Computed values

Mg13Ga3 (Amm2) / r²SCAN / hyperbolic bandwidth 0.00 eV / interband ε2 averaged over 800–2500 nm 91
orthorhombic BaLa2CrO5 (No. 71) / r²SCAN+U / volume per atom 15.9 Å^3/atom
triclinic Tl2AsHS4 (No. 1) / r²SCAN+rVV10 / Tl 6s PDOS per atom integrated over occupied states 1.9 / occupied Tl 6s band centre relative to the VBM -4.07 eV / Tl 6p PDOS per atom integrated over occupied states 0.9 / As 4s PDOS per atom integrated over occupied states 1.4 / occupied As 4s band centre relative to the VBM -12.94 eV / As 4p PDOS per atom integrated over occupied states 2.8
monoclinic K2Gd4Cu4S9 (No. 12) / HSE / calculated bandgap 1.73 eV
rhombohedral CaMg2AgIn4 (No. 166) / r²SCAN / colour parameter L* 88 / a* 4 / yellowness (b*) 0.00 / chroma (C*ab) 4
RbNaSrBr4 (P21/m) / r²SCAN+rVV10 / volume per atom 35.4 Å^3/atom
hexagonal LuAgSi (No. 189) / r²SCAN / Lu 5d projected DOS at the Fermi level (states/eV per Lu atom) 0.24 / Lu 4f projected DOS at the Fermi level (states/eV per Lu atom) 0.001 / Ag 4d projected DOS at the Fermi level (states/eV per Ag atom) 0.024 / Si 3p projected DOS at the Fermi level (states/eV per Si atom) 0.10
Pd8AuAs2 (C2/m) / r²SCAN / resistivity–mean free path product along the worst axis 18.1 ×10⁻¹⁶ Ω m²